HSE06 on r2SCAN geometries run on glassy InGaZnO₄, O atom (bonded to 1 In, 1 Ga and 1 Zn; 3.47 Å from the defect) at an O vacancy holding one H (charge -1; as H on metal; the missing O was bonded to 2 In and 2 Zn; nearest metals In at 2.0 Å, Zn at 2.0 Å, In at 2.5 Å, Zn at 2.8 Å and Ga at 3.6 Å) (remark: such values missed their lab check; a learned potential made the glass; it may ionize in a larger cell; metals trap two of the electrons, and in HSE06 such forms are almost never as stable as charge +1) finished: C_Q(¹⁷O) = 5.37 MHz